Relaxed structures from a DFT study of the reaction O-H* + AlCl3 → O-AlCl2* + HCl (first ligand exchange) on chlorinated α-Al2O3(0001), with 5.1 terminal Cl and 5.1 bridging OH per nm²

They can include metastable forms, forms that only their symmetry keeps from distorting, and reference structures, such as a clean host or a free molecule. Many lattices were held, and may come from another functional. Learned potentials proposed many of the starting structures, and made any amorphous part.

A slab (57 Al, 17 Cl, 14 H and 84 O atoms), relaxed in r2SCAN+rVV10 with the first 49 atoms held:
172
Lattice="12.5758 0 0 -6.2879 10.891 0 0 0 27.5" pbc="T T F"
Cl 7.958 1.451 6
Cl 3.473 2.996 6
Cl -1.035 4.543 6
Cl 7.07 6.114 6
Cl 2.557 7.667 6
Cl -1.926 9.218 6
Cl 6.163 10.778 6
H 1.761 1.189 7.833
H 9.84 2.75 7.829
H 5.354 4.301 7.833
H 0.86 5.86 7.831
H -3.632 7.416 7.831
H 4.453 8.972 7.831
H -0.038 10.528 7.832
Al 7.937 1.525 8.087
Al 3.446 3.079 8.087
Al -1.046 4.635 8.087
Al 7.04 6.192 8.087
Al 2.547 7.748 8.087
Al -1.944 9.303 8.087
Al 6.141 10.86 8.087
O 1.212 1.088 8.631
O 9.296 2.645 8.631
O 4.805 4.2 8.631
O 0.312 5.756 8.629
O -4.177 7.312 8.631
O 3.905 8.868 8.629
O -0.585 10.424 8.63
O 10.987 0.624 8.8
O 3.785 1.535 8.829
O 6.496 2.179 8.801
O -0.706 3.09 8.828
O 2.005 3.735 8.8
O 7.377 4.646 8.828
O -2.487 5.291 8.801
O 2.886 6.202 8.827
O 5.598 6.847 8.8
O -1.605 7.758 8.828
O 1.106 8.403 8.801
O 6.479 9.314 8.828
O -3.385 9.959 8.801
O 1.988 10.87 8.827
Al 5.338 1.126 9.641
Al 0.847 2.682 9.64
Al 8.931 4.238 9.641
Al 4.44 5.794 9.639
Al -0.051 7.349 9.64
Al -4.543 8.906 9.64
Al 3.542 10.462 9.64
Al 2.735 0.519 9.986
Al 10.819 2.076 9.984
Al 6.328 3.631 9.983
Al 1.834 5.188 9.981
Al -2.657 6.745 9.985
Al 5.428 8.299 9.982
Al 0.937 9.856 9.985
O 4.309 0.078 10.882
O 6.744 0.545 10.913
O 9.611 0.964 10.92
O -0.182 1.634 10.879
O 2.251 2.102 10.906
O 5.12 2.518 10.92
O 7.902 3.19 10.877
O 10.338 3.66 10.91
O 0.626 4.078 10.919
O 3.407 4.747 10.872
O 5.845 5.213 10.901
O 8.711 5.632 10.92
O -1.084 6.307 10.883
O 1.352 6.77 10.909
O 4.217 7.188 10.915
O 7.004 7.861 10.873
O -3.131 8.329 10.918
O -0.274 8.742 10.929
O 2.51 9.414 10.877
O 4.949 9.881 10.908
O -4.759 10.299 10.925
Al 12.563 0 11.739
Al 8.072 1.559 11.739
Al 3.58 3.115 11.726
Al -0.913 4.671 11.734
Al 7.168 6.229 11.725
Al 2.68 7.782 11.73
Al -1.809 9.343 11.749
Al 5.408 1.032 12.246
Al 0.914 2.581 12.237
Al 8.999 4.143 12.242
Al 4.505 5.696 12.231
Al 0.011 7.256 12.24
Al -4.471 8.813 12.241
Al 3.613 10.365 12.239
O 3.856 1.622 13.042
O -0.623 3.183 13.048
O 7.455 4.731 13.049
O 2.964 6.293 13.044
O 5.829 6.706 13.045
O 8.364 0.072 13.051
O 11.227 0.488 13.063
O 1.089 0.953 13.107
O 6.737 2.044 13.068
O 9.172 2.51 13.096
O 2.235 3.599 13.056
O 4.674 4.068 13.081
O -2.25 5.162 13.069
O 0.184 5.628 13.105
O 8.273 7.18 13.086
O -1.521 7.851 13.085
O 1.337 8.267 13.07
O 3.783 8.73 13.092
O 6.567 9.411 13.052
O -3.146 9.826 13.087
O -0.71 10.285 13.109
Al 2.661 0.521 14.012
Al 10.745 2.066 13.99
Al 6.244 3.625 14.001
Al 1.763 5.174 13.988
Al -2.748 6.747 14.004
Al 5.361 8.287 13.995
Al 0.87 9.851 13.995
Al 8.148 1.471 14.338
Al 3.637 3.022 14.309
Al -0.851 4.572 14.324
Al 7.228 6.127 14.31
Al 2.756 7.686 14.319
Al -6.226 10.798 14.338
Al -1.745 9.261 14.36
O 5.178 2.609 15.104
O 0.701 4.17 15.148
O 8.778 5.722 15.13
O 4.296 7.271 15.145
O 6.989 0.4 15.166
O 9.701 1.047 15.151
O 2.485 1.978 15.177
O -2.007 3.519 15.161
O 6.077 5.082 15.173
O 1.598 6.632 15.169
O -2.91 8.208 15.215
O -0.189 8.828 15.19
O 5.188 9.747 15.173
O -4.669 10.39 15.181
O -0.312 1.502 15.346
O 3.27 4.613 15.316
O 6.847 7.723 15.259
O 2.382 9.279 15.324
O 7.782 3.043 15.389
O -1.222 6.154 15.394
O -2.064 10.881 15.378
Al 0.144 7.262 15.839
Al 5.597 1.124 15.911
Al 1.04 2.625 15.889
Al 9.129 4.184 15.883
Al 4.63 5.725 15.886
Al -4.387 8.824 15.91
Al 3.745 10.39 15.887
H 11.706 1.404 16.139
H 2.753 4.492 16.134
H 6.358 7.627 16.101
H 1.844 9.187 16.13
H 7.279 2.848 16.224
H -1.768 5.992 16.19
H -2.592 10.705 16.178
Cl 6.153 1.8 17.838
Cl 9.365 4.474 17.939
Cl -4.931 8.616 17.928
Cl 1.012 2.712 17.975
Cl 4.479 5.731 17.967
Cl 0.462 7.075 17.987
Cl 3.656 10.408 17.97
Cl -1.754 9.734 18.152
Al -0.748 8.442 19.526
Cl -1.994 7.065 20.452
Cl 0.812 9.361 20.543

A slab (57 Al, 17 Cl, 14 H and 84 O atoms), relaxed in r2SCAN+rVV10 with the first 49 atoms held:
172
Lattice="12.5758 0 0 -6.2879 10.891 0 0 0 27.5" pbc="T T F"
Cl 7.958 1.451 6
Cl 3.473 2.996 6
Cl -1.035 4.543 6
Cl 7.07 6.114 6
Cl 2.557 7.667 6
Cl -1.926 9.218 6
Cl 6.163 10.778 6.001
H 1.761 1.189 7.833
H 9.84 2.75 7.829
H 5.354 4.301 7.833
H 0.86 5.86 7.831
H -3.632 7.416 7.831
H 4.453 8.972 7.831
H -0.038 10.528 7.832
Al 7.937 1.525 8.087
Al 3.446 3.079 8.087
Al -1.046 4.635 8.087
Al 7.04 6.192 8.087
Al 2.547 7.748 8.087
Al -1.944 9.303 8.087
Al 6.141 10.86 8.087
O 1.212 1.088 8.631
O 9.296 2.645 8.631
O 4.805 4.2 8.631
O 0.312 5.756 8.629
O -4.177 7.312 8.631
O 3.905 8.868 8.629
O -0.585 10.424 8.63
O 10.987 0.624 8.8
O 3.785 1.535 8.829
O 6.496 2.179 8.801
O -0.706 3.09 8.828
O 2.005 3.735 8.8
O 7.378 4.646 8.828
O -2.487 5.291 8.801
O 2.886 6.202 8.827
O 5.598 6.847 8.8
O -1.605 7.758 8.828
O 1.106 8.403 8.801
O 6.479 9.314 8.828
O -3.385 9.958 8.801
O 1.988 10.87 8.827
Al 5.338 1.126 9.641
Al 0.847 2.682 9.64
Al 8.931 4.238 9.641
Al 4.44 5.794 9.639
Al -0.051 7.35 9.64
Al -4.543 8.906 9.64
Al 3.542 10.462 9.64
Al 2.733 0.52 9.983
Al 10.819 2.078 9.984
Al 6.326 3.632 9.983
Al 1.835 5.188 9.984
Al -2.655 6.744 9.986
Al 5.43 8.299 9.985
Al 0.937 9.855 9.983
O 4.306 0.079 10.876
O 6.744 0.545 10.904
O 9.609 0.966 10.92
O -0.186 1.638 10.879
O 2.251 2.102 10.907
O 5.117 2.52 10.919
O 7.903 3.193 10.877
O 10.341 3.664 10.918
O 0.625 4.074 10.924
O 3.411 4.746 10.873
O 5.849 5.213 10.91
O 8.715 5.632 10.927
O -1.085 6.303 10.882
O 1.352 6.77 10.907
O 4.222 7.188 10.917
O 7.006 7.856 10.882
O -3.138 8.324 10.911
O -0.273 8.742 10.922
O 2.512 9.415 10.875
O 4.948 9.883 10.907
O -4.763 10.299 10.919
Al 12.563 0.004 11.731
Al 8.067 1.559 11.725
Al 3.577 3.115 11.731
Al -0.909 4.676 11.747
Al 7.174 6.224 11.74
Al 2.68 7.782 11.731
Al -1.812 9.339 11.734
Al 5.403 1.027 12.235
Al 0.909 2.589 12.24
Al 9.006 4.145 12.242
Al 4.51 5.699 12.234
Al 0.012 7.259 12.243
Al -4.474 8.803 12.244
Al 3.61 10.364 12.238
O 8.357 0.065 13.05
O 3.864 1.628 13.049
O 6.732 2.042 13.047
O 2.973 6.295 13.037
O 6.561 9.404 13.048
O 11.221 0.49 13.063
O 1.082 0.958 13.092
O 9.176 2.516 13.102
O -0.629 3.188 13.07
O 2.241 3.6 13.06
O 4.678 4.067 13.092
O 7.467 4.743 13.056
O -2.256 5.159 13.101
O 0.184 5.62 13.09
O 5.838 6.711 13.064
O 8.277 7.173 13.122
O -1.534 7.847 13.057
O 1.343 8.271 13.062
O 3.783 8.733 13.09
O -3.153 9.823 13.062
O -0.716 10.292 13.092
Al 2.654 0.518 13.989
Al 10.746 2.069 14.007
Al 6.25 3.624 13.974
Al 1.764 5.181 13.978
Al -2.725 6.743 14.035
Al 5.354 8.294 13.992
Al 0.856 9.845 14.007
Al 8.133 1.455 14.309
Al 3.647 3.022 14.33
Al 7.237 6.134 14.339
Al 2.758 7.691 14.322
Al -1.76 9.248 14.325
Al 6.336 10.8 14.322
Al -0.837 4.597 14.353
O 9.678 1.059 15.146
O 5.204 2.604 15.141
O 0.718 4.163 15.147
O 1.6 6.621 15.137
O 4.307 7.271 15.142
O -0.214 8.838 15.125
O -4.686 10.394 15.132
O 6.978 0.417 15.17
O 2.489 1.97 15.176
O -1.99 3.538 15.223
O 6.083 5.072 15.173
O 8.782 5.712 15.212
O -2.914 8.201 15.197
O 5.178 9.749 15.166
O -0.321 1.497 15.343
O 7.744 3.061 15.282
O 3.287 4.61 15.344
O -2.122 10.841 15.339
O -1.164 6.194 15.383
O 6.869 7.724 15.353
O 2.385 9.262 15.368
Al 5.531 1.055 15.885
Al 1.042 2.616 15.888
Al 9.105 4.14 15.866
Al 4.641 5.729 15.888
Al 0.207 7.331 15.887
Al -4.363 8.861 15.901
Al 3.733 10.4 15.887
H 7.161 2.959 16.057
H 2.726 4.51 16.134
H 6.312 7.63 16.148
H -2.674 10.745 16.137
H 11.74 1.357 16.161
H -1.692 6.082 16.217
H 1.905 9.054 16.209
Cl 0.816 7.838 17.843
Cl 8.761 3.49 17.947
Cl 5.495 1.137 17.969
Cl 0.972 2.697 17.971
Cl 4.663 5.806 17.971
Cl -4.517 9.067 17.971
Cl 3.83 10.565 17.966
Cl -2.236 6.424 18.153
Al 9.472 5.037 19.555
Cl 7.719 5.758 20.399
Cl -1.719 3.967 20.668

A slab (57 Al, 17 Cl, 14 H and 84 O atoms), relaxed in r2SCAN+rVV10 with the first 49 atoms held:
172
Lattice="12.5758 0 0 -6.2879 10.891 0 0 0 27.5" pbc="T T F"
Cl 7.958 1.451 6
Cl 3.473 2.996 6
Cl -1.035 4.543 6
Cl 7.07 6.114 6
Cl 2.557 7.667 6
Cl -1.926 9.218 6
Cl 6.163 10.778 6
H 1.761 1.189 7.833
H 9.84 2.75 7.829
H 5.354 4.301 7.833
H 0.86 5.86 7.831
H -3.632 7.416 7.831
H 4.453 8.972 7.831
H -0.038 10.528 7.832
Al 7.937 1.525 8.087
Al 3.446 3.079 8.087
Al -1.046 4.635 8.087
Al 7.04 6.192 8.087
Al 2.547 7.748 8.087
Al -1.944 9.303 8.087
Al 6.141 10.86 8.087
O 1.212 1.088 8.631
O 9.296 2.645 8.631
O 4.805 4.2 8.631
O 0.312 5.756 8.629
O -4.177 7.312 8.631
O 3.905 8.868 8.629
O -0.585 10.424 8.63
O 10.987 0.624 8.8
O 3.785 1.535 8.829
O 6.496 2.179 8.801
O -0.706 3.09 8.828
O 2.005 3.735 8.8
O 7.377 4.646 8.828
O -2.487 5.291 8.801
O 2.886 6.202 8.827
O 5.598 6.847 8.8
O -1.605 7.758 8.828
O 1.106 8.403 8.801
O 6.479 9.314 8.828
O -3.385 9.959 8.801
O 1.988 10.87 8.827
Al 5.338 1.126 9.641
Al 0.847 2.682 9.64
Al 8.931 4.238 9.641
Al 4.44 5.794 9.639
Al -0.051 7.349 9.64
Al -4.543 8.906 9.64
Al 3.542 10.462 9.64
Al 2.733 0.522 9.984
Al 10.818 2.078 9.984
Al 6.326 3.632 9.983
Al 1.837 5.188 9.987
Al -2.654 6.743 9.985
Al 5.429 8.298 9.983
Al 0.936 9.855 9.981
O 4.303 0.082 10.876
O 6.741 0.544 10.899
O 9.607 0.964 10.917
O -0.184 1.641 10.881
O 2.254 2.108 10.918
O 5.115 2.519 10.921
O 7.904 3.192 10.871
O 10.345 3.661 10.919
O 0.629 4.074 10.934
O 3.407 4.745 10.881
O 5.845 5.213 10.908
O 8.718 5.632 10.922
O -1.08 6.299 10.885
O 1.352 6.768 10.911
O 4.22 7.186 10.918
O 7.005 7.857 10.876
O -3.138 8.327 10.906
O -0.272 8.741 10.919
O 2.51 9.414 10.873
O 4.947 9.882 10.903
O -4.765 10.302 10.919
Al 12.558 0.004 11.725
Al 8.065 1.56 11.722
Al 3.583 3.118 11.747
Al 7.173 6.223 11.735
Al 2.681 7.783 11.731
Al -1.811 9.338 11.725
Al -0.908 4.673 11.754
Al 5.397 1.031 12.234
Al 0.915 2.592 12.245
Al 9.006 4.145 12.239
Al 4.508 5.701 12.242
Al 0.016 7.251 12.246
Al -4.476 8.805 12.237
Al 3.606 10.363 12.234
O 8.352 0.064 13.047
O 6.728 2.037 13.04
O 7.471 4.744 13.039
O 2.962 6.291 13.046
O -1.533 7.843 13.043
O 6.561 9.401 13.046
O 11.222 0.49 13.05
O 1.088 0.963 13.106
O 3.86 1.633 13.064
O 9.174 2.509 13.086
O -0.619 3.189 13.085
O 2.235 3.604 13.104
O 4.677 4.063 13.093
O -2.245 5.157 13.092
O 0.189 5.617 13.123
O 5.839 6.715 13.06
O 8.278 7.175 13.1
O 1.342 8.268 13.062
O 3.778 8.735 13.085
O -3.156 9.825 13.058
O -0.719 10.293 13.08
Al 2.662 0.512 14.001
Al 10.731 2.073 13.993
Al 6.263 3.618 13.979
Al 1.769 5.19 14.018
Al -2.731 6.743 14.011
Al 5.35 8.287 14.001
Al 0.85 9.851 13.996
Al 8.129 1.455 14.31
Al 7.255 6.135 14.329
Al 2.742 7.697 14.319
Al -1.759 9.246 14.306
Al 6.33 10.788 14.305
Al 3.659 3.042 14.355
Al -0.847 4.591 14.369
O 9.679 1.05 15.136
O 5.206 2.602 15.148
O 6.093 5.065 15.136
O 4.284 7.278 15.115
O -0.216 8.836 15.099
O -4.7 10.398 15.146
O 6.973 0.414 15.175
O 2.504 1.976 15.215
O 7.747 3.051 15.246
O -2.011 3.536 15.223
O 0.709 4.159 15.222
O 8.807 5.72 15.174
O 1.594 6.632 15.171
O -2.909 8.198 15.168
O 5.175 9.748 15.158
O -0.35 1.494 15.307
O -2.126 10.832 15.321
O 3.336 4.637 15.404
O -1.161 6.195 15.411
O 6.879 7.708 15.368
O 2.376 9.269 15.371
Al 1.019 2.574 15.833
Al 5.524 1.054 15.885
Al 9.078 4.153 15.896
Al 4.708 5.781 15.888
Al 0.194 7.351 15.904
Al -4.356 8.848 15.884
Al 3.731 10.393 15.879
H 11.671 1.362 16.099
H 7.243 2.963 16.08
H -2.63 10.692 16.146
H 2.791 4.552 16.223
H -1.668 6.009 16.222
H 6.396 7.496 16.21
H 1.871 9.091 16.203
Cl 5.354 6.354 17.822
Cl 8.507 3.949 17.911
Cl 0.654 8.005 17.858
Cl 5.34 1.079 17.967
Cl 0.771 2.051 17.972
Cl -4.24 9.021 17.965
Cl 3.874 10.582 17.957
Cl 2.508 4.872 18.336
Cl -1.017 5.037 18.388
Al 0.706 4.055 19.119
Cl 0.707 3.527 21.119

A slab (57 Al, 16 Cl, 13 H and 84 O atoms), relaxed in r2SCAN+rVV10 with the first 49 atoms held:
170
Lattice="12.5758 0 0 -6.2879 10.891 0 0 0 27.5" pbc="T T F"
Cl 7.958 1.451 6
Cl 3.473 2.996 6
Cl -1.035 4.543 6
Cl 7.07 6.114 6
Cl 2.557 7.667 6
Cl -1.926 9.218 6
Cl 6.163 10.778 6
H 1.761 1.189 7.833
H 9.84 2.75 7.829
H 5.354 4.301 7.833
H 0.86 5.86 7.831
H -3.632 7.416 7.831
H 4.453 8.972 7.831
H -0.038 10.528 7.832
Al 7.937 1.525 8.087
Al 3.446 3.079 8.087
Al -1.046 4.635 8.087
Al 7.04 6.192 8.087
Al 2.547 7.748 8.087
Al -1.944 9.303 8.087
Al 6.141 10.86 8.087
O 1.212 1.088 8.631
O 9.296 2.645 8.631
O 4.805 4.2 8.631
O 0.312 5.756 8.629
O -4.177 7.312 8.631
O 3.905 8.868 8.629
O -0.585 10.424 8.63
O 10.987 0.624 8.8
O 3.785 1.535 8.829
O 6.496 2.179 8.801
O -0.706 3.09 8.828
O 2.005 3.735 8.8
O 7.377 4.646 8.828
O -2.487 5.291 8.801
O 2.886 6.202 8.827
O 5.598 6.847 8.8
O -1.605 7.758 8.828
O 1.106 8.403 8.801
O 6.479 9.314 8.828
O -3.385 9.959 8.801
O 1.988 10.87 8.827
Al 5.338 1.126 9.641
Al 0.847 2.682 9.64
Al 8.931 4.238 9.641
Al 4.44 5.794 9.639
Al -0.051 7.349 9.64
Al -4.543 8.906 9.64
Al 3.542 10.462 9.64
Al 2.732 0.521 9.983
Al 10.817 2.075 9.986
Al 6.328 3.633 9.987
Al 1.835 5.187 9.98
Al -2.661 6.742 9.981
Al 5.429 8.3 9.983
Al 0.94 9.858 9.985
O 4.314 0.078 10.878
O 6.749 0.549 10.926
O 9.605 0.962 10.925
O -0.186 1.635 10.873
O 2.248 2.105 10.896
O 5.127 2.519 10.923
O 7.896 3.191 10.89
O 10.33 3.659 10.909
O 0.622 4.08 10.915
O 3.409 4.747 10.869
O 5.846 5.215 10.906
O 8.709 5.633 10.922
O -1.089 6.308 10.882
O 1.351 6.772 10.905
O 4.223 7.187 10.912
O 7.006 7.859 10.875
O -3.13 8.321 10.915
O -0.276 8.744 10.927
O 2.504 9.416 10.887
O 4.948 9.884 10.906
O -4.76 10.295 10.919
Al 12.562 0.006 11.739
Al 3.578 3.114 11.719
Al -0.918 4.664 11.729
Al 7.169 6.226 11.733
Al 2.692 7.771 11.743
Al -1.816 9.341 11.724
Al 8.079 1.569 11.758
Al 5.407 1.043 12.249
Al 0.904 2.581 12.235
Al 4.507 5.7 12.24
Al 0.006 7.242 12.222
Al -4.482 8.816 12.236
Al 3.618 10.372 12.244
Al 8.996 4.138 12.256
O 3.848 1.634 13.011
O -0.636 3.182 13.04
O 2.234 3.608 13.042
O 2.971 6.308 13.041
O 6.557 9.409 13.048
O 8.352 0.093 13.072
O 11.215 0.493 13.065
O 1.086 0.943 13.071
O 6.732 2.018 13.121
O 9.169 2.503 13.113
O 4.679 4.071 13.087
O 7.451 4.74 13.057
O -2.255 5.174 13.068
O 0.177 5.629 13.089
O 5.832 6.719 13.06
O 8.271 7.193 13.097
O -1.49 7.864 13.108
O 1.319 8.255 13.059
O 3.764 8.73 13.072
O -3.137 9.827 13.053
O -0.678 10.292 13.126
Al 0.933 9.824 13.885
Al 2.65 0.531 13.98
Al 6.243 3.629 14.028
Al 1.769 5.186 13.961
Al -2.75 6.758 14.001
Al 5.336 8.304 13.986
Al 10.745 2.045 14.055
Al 3.625 3.029 14.295
Al -0.859 4.564 14.304
Al 7.22 6.142 14.326
Al -1.762 9.303 14.326
Al 6.323 10.8 14.338
Al 8.127 1.485 14.387
Al 2.749 7.766 14.379
O 2.467 1.981 15.14
O 5.15 2.594 15.098
O 0.692 4.187 15.116
O 8.777 5.742 15.136
O 1.608 6.619 15.13
O 4.292 7.283 15.148
O 5.121 9.738 15.132
O -4.684 10.383 15.147
O 9.652 1.041 15.198
O -2.015 3.531 15.16
O 6.065 5.094 15.183
O -2.881 8.225 15.191
O 4.161 0.038 15.269
O -0.301 1.515 15.3
O 3.271 4.602 15.343
O 6.863 7.735 15.335
O -0.167 8.865 15.256
O 6.936 0.387 15.363
O 7.765 3.077 15.36
O -1.223 6.148 15.405
O 2.296 9.328 15.357
Al 0.167 7.188 15.82
Al 1.026 2.64 15.852
Al 9.124 4.193 15.874
Al 4.612 5.735 15.889
Al -4.354 8.841 15.9
Al 3.758 10.424 16.043
H -2.697 10.746 16.036
Al 5.482 1.22 16.111
H 6.312 7.627 16.133
H 11.888 1.183 16.206
H 7.233 2.943 16.227
H 2.742 4.437 16.151
H -1.78 5.987 16.197
Al 0.859 9.807 16.537
Cl 11.486 0.226 17.676
Cl 6.25 2.498 17.754
Cl -0.994 10.434 17.757
Cl 1.333 2.957 17.906
Cl 9.446 4.521 17.923
Cl 0.549 7.602 17.865
Cl 4.549 5.912 17.972
Cl -4.388 8.802 17.988
Cl 2.303 10.483 17.984
